{"compound": "Zn3WO5", "space_group": "P3", "method": "r²SCAN", "average volume per atom [Å3/atom]": 12}
{"compound": "CoTc3Th2", "space_group": "C2/m", "method": "r²SCAN", "crystallographic density D_x [g cm⁻³]": 12.05, "decomposition energy (negative if stable) [meV per atom]": 13, "cohesion energy [eV per atom]": 6.01, "density of states at the Fermi level [per eV per atom]": 0.64}
{"compound": "Fe11O16", "space_group": "Cmc21", "method": "r2SCAN+U", "ΔE_f [eV per atom]": -1.7}
{"compound": "BaHf2O5", "space_group": "Fddd", "method": "r²SCAN", "average volume per atom [Å3/atom]": 14}
{"compound": "YRuSb2", "space_group": "P4/nmm", "method": "a learned potential, on a structure that the potential relaxed and DFT didn't", "MLIP-relaxed volume (no DFT relaxation) [Å3/atom]": 22.31, "MLFF formation energy E_form of the MLFF-optimised structure without DFT re-optimisation [eV per atom]": -0.739, "ΔE_MLIP vs. competing phases (MLIP-relaxed, not DFT-relaxed) [meV per atom]": 64}
{"compound": "ZrScN", "space_group": "Imma", "method": "r²SCAN", "average volume per atom [Å3/atom]": 16}
{"compound": "Au4O5Te", "space_group": "I-4m2", "system": "(001) facet", "method": "r²SCAN", "specific surface energy [J/m2]": 0.5}
{"compound": "Zr2Ge", "space_group": "I4/mcm", "method": "r²SCAN", "ΔE_f [eV per atom]": -0.8}
{"compound": "Sc2SbS5", "space_group": "Imm2", "method": "r2SCAN+rVV10", "crystallographic density D_x [g cm⁻³]": 3.41, "decomposition energy (negative if stable) [meV per atom]": 40, "cohesion energy [eV per atom]": 4.77}
{"compound": "Ba3BO3Br3", "space_group": "P-1", "method": "r2SCAN+rVV10", "incompressibility [GPa]": 37}
{"compound": "Cu4Ti3O8", "space_group": "P2/m", "method": "r²SCAN", "incompressibility [GPa]": 128}
{"compound": "BaAg4O3", "space_group": "Pbcm", "method": "r2SCAN+rVV10", "average volume per atom [Å3/atom]": 18}
{"compound": "Ba3B2", "space_group": "I4/mmm", "method": "r²SCAN", "remark": "the magnetic order is undecided", "magnetic moment [μB/atom]": 0.0}
{"compound": "Ti2SiN4", "space_group": "Fd-3m", "method": "r²SCAN", "incompressibility [GPa]": 275}
{"compound": "aluminum orthophosphate", "space_group": "I-4", "method": "r2SCAN+rVV10", "calculated bandgap energy [eV]": 6.5, "experiment": "AlPO4 (phase not stated): optical gap = 8.1 eV"}
{"compound": "calcite-type AlBO3", "space_group": "R-3c", "method": "r2SCAN, harmonic", "minimum optical phonon frequency at q = 0 (r2SCAN, imaginary given as negative) [cm⁻¹]": 322, "r2SCAN maximum zone-center phonon frequency without the nonanalytic correction [cm⁻¹]": 1266, "softest cell-doubling zone-boundary phonon in r2SCAN (imaginary frequencies given as negative) [cm⁻¹]": 201, "frequency of the leading phonon instability in r²SCAN (negative, 0 if no mode is unstable) [cm⁻¹]": 0, "maximum phonon frequency (r2SCAN) [cm⁻¹]": 1452, "average phonon frequency (r2SCAN) [cm⁻¹]": 616}